[HSE06] tetragonal RhNbZr2(110) slab (space group P4/mmm, #123), 7.0 Å slab: electron work function = 4.2 eV